Calculated properties

Q: What does r²SCAN+U give for FeLiP2O7 (space group No. 4)?
A: The average Bader charge of Li is 0.92 e, the average Bader charge of Fe is 2.07 e, the average Bader charge of P is 3.89 e and the average Bader charge of O is -1.54 e.

Q: What does r²SCAN give for Ca2La5Y intermetallic (space group No. 139)?
A: The average Bader charge of Ca is 0.83 e, the average Bader charge of La is -0.39 e and the average Bader charge of Y is 0.27 e.

Q: What does r²SCAN give for BaSrAl4 intermetallic (space group No. 44)?
A: The average Bader charge of Ba is 1.04 e, the average Bader charge of Sr is 1.28 e and the average Bader charge of Al is -0.58 e.

Task: estimate the r²SCAN+rVV10 result for NaTlCaCl4 (sodium thallium calcium chloride) (space group No. 74).
Answer: average Bader charge of Na 0.89 e, average Bader charge of Tl 0.75 e, average Bader charge of Ca 1.60 e and average Bader charge of Cl -0.81 e

Q: What does r²SCAN give for La3RhAg2In3 (space group P-62m)?
A: The average Bader charge of La is 1.38 e, the average Bader charge of Rh is -1.21 e, the average Bader charge of Ag is -1.08 e and the average Bader charge of In is -0.25 e.

Task: estimate the r²SCAN+rVV10 result for chalcopyrite AlAgTe2.
Answer: average Bader charge of Ag 0.16 e, average Bader charge of Al 2.00 e and average Bader charge of Te -1.08 e

Task: estimate the r²SCAN+U result for K2MgCrF6 (potassium magnesium chromium fluoride) (space group No. 139).
Answer: average Bader charge of K 0.89 e, average Bader charge of Mg 1.79 e, average Bader charge of Cr 1.59 e and average Bader charge of F -0.86 e

Task: estimate the r²SCAN result for Sc2Pt4GaGe (scandium platinum gallium germanide) (space group No. 38).
Answer: average Bader charge of Sc 1.71 e, average Bader charge of Pt -1.06 e, average Bader charge of Ga 0.50 e and average Bader charge of Ge 0.33 e

Q: What does r²SCAN give for La2Bi2O7 (lanthanum bismuth oxide) (space group No. 4)?
A: The average Bader charge of La is 2.19 e, the average Bader charge of Bi is 2.22 e and the average Bader charge of O is -1.26 e.

Q: What does r²SCAN+rVV10 give for Ba2HgNpS6 (space group P21/c)?
A: The average Bader charge of Ba is 1.52 e, the average Bader charge of Hg is 0.65 e, the average Bader charge of Np is 1.98 e and the average Bader charge of S is -0.95 e.

Task: estimate the r²SCAN result for InRuSbO6 (space group P42nm).
Answer: average Bader charge of In 2.04 e, average Bader charge of Ru 1.95 e, average Bader charge of Sb 3.03 e and average Bader charge of O -1.17 e

Task: estimate the r²SCAN result for NaClF2 (space group No. 166).
Answer: average Bader charge of Na 0.92 e, average Bader charge of Cl 0.32 e and average Bader charge of F -0.62 e

Task: estimate the r²SCAN result for Remeika phase Sn13Rh4La3.
Answer: average Bader charge of La 1.46 e, average Bader charge of Rh -1.01 e and average Bader charge of Sn -0.03 e

Task: estimate the r²SCAN result for La2RuRh3Ge4 (space group P-4m2).
Answer: average Bader charge of La 1.58 e, average Bader charge of Ru -0.55 e, average Bader charge of Rh -0.66 e and average Bader charge of Ge -0.16 e

Task: estimate the r²SCAN+U result for FeBa3Ge5O14 (space group No. 5).
Answer: average Bader charge of Ba 1.66 e, average Bader charge of Fe 1.52 e, average Bader charge of Ge 2.43 e and average Bader charge of O -1.33 e

Q: What does r²SCAN+rVV10 give for Sn5K3Cl3F10 (space group No. 63)?
A: The average Bader charge of K is 0.89 e, the average Bader charge of Sn is 1.52 e, the average Bader charge of Cl is -0.76 e and the average Bader charge of F is -0.80 e.

Q: What does r²SCAN give for KBeInF6 (potassium beryllium indium fluoride) (space group No. 11)?
A: The average Bader charge of K is 0.91 e, the average Bader charge of Be is 1.78 e, the average Bader charge of In is 2.25 e and the average Bader charge of F is -0.82 e.

Task: estimate the r²SCAN+rVV10 result for Y3Te4 (yttrium telluride) (space group No. 12).
Answer: average Bader charge of Y 1.78 e and average Bader charge of Te -1.33 e

Task: estimate the r²SCAN+rVV10 result for AsP (space group P-3m1).
Answer: average Bader charge of As 0.16 e and average Bader charge of P -0.16 e

Task: estimate the r²SCAN+rVV10 result for C7H13IO5 (space group No. 5).
Answer: average Bader charge of C 0.33 e, average Bader charge of H 0.28 e, average Bader charge of O -1.20 e and average Bader charge of I 0.09 e

Q: What does r²SCAN+rVV10 give for KInI2 (potassium indium iodide) (space group No. 123)?
A: The average Bader charge of K is 0.82 e, the average Bader charge of In is 0.62 e and the average Bader charge of I is -0.72 e.

Q: What does r²SCAN give for TlCuTcF6 (thallium copper technetium fluoride) (space group No. 149)?
A: The average Bader charge of Tl is 0.94 e, the average Bader charge of Cu is 0.93 e, the average Bader charge of Tc is 2.34 e and the average Bader charge of F is -0.70 e.

Task: estimate the r²SCAN+rVV10 result for BiYbSr2Na3As2 (space group No. 38).
Answer: average Bader charge of Na 0.76 e, average Bader charge of Sr 1.36 e, average Bader charge of Yb 1.32 e, average Bader charge of Bi -2.11 e and average Bader charge of As -2.11 e

Q: What does r²SCAN give for Ta4V2C3S3 (space group C2/c)?
A: The average Bader charge of Ta is 1.75 e, the average Bader charge of V is 1.35 e, the average Bader charge of C is -1.96 e and the average Bader charge of S is -1.27 e.